DFT results

CuAu3Ag8 in C2/m | MACE-MPA-0 (machine-learned potential) (remark: doubtful: the cell and its end members may not have kept one structure) | formation energy referenced to the Immm phases of AuAg2 and CuAg2 6.005 meV per atom
CuAuAg4 in C2/m | LDA (VWN) (remark: doubtful: it includes the strain energy of another functional's geometry) | formation energy referenced to the Immm phases of AuAg2 and CuAg2 15.69 meV per atom